| crystal | system | theory | remark | smallest adsorbate–substrate H–H separation [Å] | height of the precursor Ru atom above the topmost heavy atom of the undisturbed layer [Å] | net Bader charge on the adsorbed molecule [e] |
|---|---|---|---|---|---|---|
| methyl-terminated amorphous SiO<sub>2</sub> with residual OH (2.8 Si-CH<sub>3</sub> and 1.4 OH per nm²), a model of SiOCH | (1,3-cyclohexadiene)(p-cymene)ruthenium adsorbed on a full inhibitor layer of acetic acid (bound by AcOH + OH* → C2H3O2* + H2O; 0.7 per nm²), slab cell with a surface area of 1.45 nm² | r²SCAN+rVV10 | one patch of a glass that a learned potential made; the slab may have a lower form | 2.02 | 1.5 | 0.02 |